DFT results

crystal; space group; case; method; surface energy γ relative to the bulk crystal and gas-phase H₂ [J/m^2]
3C-SiC; F-43m; (110) surface, 12.4 Å film, hydrogen-capped; DFT (PBE); -0.091